Computed values

[DFT (PBE)] Ni₄Fe₃ in C2/m, under biaxial strain of -1% in the (100) plane: density of states N(E) averaged over approximately EF ± 0.2 eV = 0.961 states/eV per atom, spin polarization near the Fermi level = -65.12 %, maximum local spin moment = 2.653 μB, strain energy Es = 2.026 meV per atom, average in-plane normal stress (+ tensile, − compressive) = -2.971 GPa
[DFT-LDA] In₃NPAs in P3m1: density of states N(E) averaged over approximately EF ± 0.2 eV = 0.114 states/eV per atom
[DFT (PBEsol)] CsCl-type NiBe, under biaxial strain of -1.6% in the (001) plane: density of states N(E) averaged over approximately EF ± 0.2 eV = 0.384 states/eV per atom, mean Fermi velocity ⟨vF⟩ = 5.445 10⁵ m/s, average in-plane normal stress (+ tensile, − compressive) = -1.756 GPa
[DFT (PBEsol)] NbRuN₂ in I4₁/amd, keeping the TiNbN₂ lattice: density of states N(E) averaged over approximately EF ± 0.2 eV = 0.617 states/eV per atom
[PBE+D3(BJ)] Al₆SiGe in P6̄m2, -1.5% uniaxial strain parallel to [11̄00] (remark: doubtful: the k-mesh, or the interpolation on it, may be too coarse): density of states N(E) averaged over approximately EF ± 0.2 eV = 0.459 states/eV per atom
[AM05] MnFeSb in P-62m, on the lattice of MnFeAs: density of states N(E) averaged over approximately EF ± 0.2 eV = 0.813 states/eV per atom, spin polarization near the Fermi level = -78.49 %, maximum local spin moment = 2.737 μB
[DFT (PBEsol)] WTiO4 in Cmmm, -1.5% biaxial strain in the (100) plane: density of states N(E) averaged over approximately EF ± 0.2 eV = 0.571 states/eV per atom, strain energy Es = 9.294 meV per atom, average in-plane normal stress (+ tensile, − compressive) = -9.617 GPa
[optB88-vdW] PbGaCu₆ in Pmm2: density of states N(E) averaged over approximately EF ± 0.2 eV = 0.293 states/eV per atom
[DFT (PBEsol)] Mn6In2CN in P4/mmm, -1% biaxial strain in the (001) plane: density of states N(E) averaged over approximately EF ± 0.2 eV = 0.789 states/eV per atom, spin polarization near the Fermi level = -29.73 %, maximum local spin moment = 1.215 μB, average in-plane normal stress (+ tensile, − compressive) = -5.186 GPa
[DFT-LDA] NiVHfSi₂ in I4̄m2: density of states N(E) averaged over approximately EF ± 0.2 eV = 0.968 states/eV per atom
[vdW-DF-cx] HfTaGe2Si2 in C2, on the lattice of TiTaGe2Si2: density of states N(E) averaged over approximately EF ± 0.2 eV = 0.246 states/eV per atom
[DFT (PBE)] SnMgAs₂ in R3m, +1.5% uniaxial strain parallel to [112̄0] (remark: doubtful): density of states N(E) averaged over approximately EF ± 0.2 eV = 0.081 states/eV per atom